{"compound": "BrCl2NbO", "space_group": "C2/m, no. 12", "system": "at a pressure of 2 GPa", "method": "HSE06+D3(BJ)", "softest optical mode frequency at q = 0 (negative if unstable) [cm⁻¹]": -128.2}